Simulation summary

Calculations on y-Y2Si2O7 with r2SCAN yield a maximum over directions of the r2SCAN lattice thermal conductivity (LTC) at 300 K of 8.05 W/(m·K).
With r2SCAN, we obtain for Ca2Zr3O8 (space group C2/m) a maximum over directions of the r2SCAN lattice thermal conductivity (LTC) at 300 K of 7.36 W/(m·K).
With r2SCAN, we obtain for orthorhombic ZnSiN2 (space group Pna21) a maximum over directions of the r2SCAN lattice thermal conductivity (LTC) at 300 K of 60.24 W/(m·K).
With r2SCAN, we obtain for Ca3Bi2Ge3O12 (space group Ia-3d) a maximum over directions of the r2SCAN lattice thermal conductivity (LTC) at 300 K of 1.59 W/(m·K).
With r2SCAN, we obtain for BaSrCeZrO6 (space group P-1, No. 2) a maximum over directions of the r2SCAN lattice thermal conductivity (LTC) at 300 K of 1.73 W/(m·K).
Calculations on La2TiO5 (space group Pnma, No. 62) with r2SCAN yield a maximum over directions of the r2SCAN lattice thermal conductivity (LTC) at 300 K of 4.35 W/(m·K).
With r2SCAN, we obtain for ZrAuIn (space group F-43m, No. 216) a maximum over directions of the r2SCAN lattice thermal conductivity (LTC) at 300 K of 12.75 W/(m·K).
Calculations on CuGa2AsTe2 (space group I-4m2, No. 119) with r2SCAN yield a maximum over directions of the r2SCAN lattice thermal conductivity (LTC) at 300 K of 15.33 W/(m·K).
Calculations on GaAlN2 (space group Pna21, No. 33) (temperature: 300) with r2SCAN yield a maximum over directions of the r2SCAN lattice thermal conductivity (LTC) at 300 K of 111.90 W/(m·K), an isotopically pure average lattice thermal conductivity at 300 K (r2SCAN, BTE) of 115.03 W/(m·K), a Γ_4ph/Γ_total of heat-carrying phonons at 300 K (r2SCAN, BTE) of 2.0 %, a cutoff MFP giving half of the total lattice thermal conductivity at 300 K by the BTE with the r2SCAN meta-GGA of 883.7 nm, a lattice thermal conductivity along the a axis at 300 K from the Boltzmann transport equation with r2SCAN of 107.70 W/(m·K) and a phonon thermal conductivity along b at 300 K from r²SCAN Boltzmann transport calculations of 111.90 W/(m·K).
Calculations on wurtzite-derived BeSiN2 with r2SCAN yield a maximum over directions of the r2SCAN lattice thermal conductivity (LTC) at 300 K of 146.64 W/(m·K).
With r2SCAN, we obtain for double perovskite Ca2InSbO6 a maximum over directions of the r2SCAN lattice thermal conductivity (LTC) at 300 K of 5.28 W/(m·K).
With r2SCAN, we obtain for ZrPtSn (space group F-43m) a maximum over directions of the r2SCAN lattice thermal conductivity (LTC) at 300 K of 16.51 W/(m·K).